Computed values

Compound  Case  Functional  Remark  Electron barrier (interface that the polarization points away from) [eV]  Electron barrier (interface that the polarization points toward) [eV]  Hole barrier (interface that the polarization points away from) [eV]  Hole barrier (interface that the polarization points toward) [eV]
Mo(110)/w-Al$_{0.67}$Sc$_{0.33}$N(0001)/Mo(110) capacitor in short circuit  8 cation planes thick, ordered alloy with zigzag chains of the rarer cation, bcc Mo strained to fit the film, abrupt single-domain model, with Pt in place of the metal of the electrode's first plane at its top interface, polarized away from the top interface  PBEsol on r2SCAN+rVV10 geometries  the same calculation in HSE06 missed its lab check; an electrode reconstructed  1.55  1.07  1.12  1.61
zero-bias junction of FE Hf$_{0.5}$Zr$_{0.5}$O$_2$(001) (Pca2_1) with Ti-terminated TiN(111) on both sides  8 cation planes thick, ordered alloy, rock-salt TiN strained to fit the film, abrupt single-domain model, polarization counted from cubic fluorite, with Hf in place of all the outermost cations at its top interface, polarized away from the top interface  RPBE on r2SCAN+rVV10 geometries  the same calculation in HSE06 missed its lab check; the film became distorted at an interface  0.72  0.33  3.41  3.80
a shorted capacitor of polar (Pca21) HfO2 (001) between Ti-ended TiN(111) electrodes  8 cation planes thick, rock-salt TiN strained to fit the film, abrupt single-domain model, polarization counted from cubic fluorite, with 1/2 O added and 1/2 H added for each outermost cation at its top interface, polarized toward the top interface  PBEsol on r2SCAN+rVV10 geometries  the same calculation in HSE06 missed its lab check  0.92  1.02  3.47  3.37
a shorted capacitor of polar (Pca21) Hf0.5Zr0.5O2 (111) between Rh(111) electrodes  6 cation planes thick, ordered alloy, fcc Rh strained to fit the film, abrupt single-domain model, polarization counted from cubic fluorite, with 1/2 F added for each outermost cation at its top interface, polarized away from the top interface  HSE06 band edges on the r2SCAN+rVV10 line-up  this method missed its lab check  2.53  2.62  3.25  3.16
ferroelectric Pca2_1 ZrO$_2$(001) film sandwiched between W(110) electrodes under short-circuit conditions  8 cation planes thick, bcc W strained to fit the film, abrupt single-domain model, polarization counted from cubic fluorite, with 1 O removed for each outermost cation at its top interface, polarized away from the top interface  LDA on r2SCAN+rVV10 geometries  the same calculation in HSE06 missed its lab check  1.00  1.59  2.81  2.22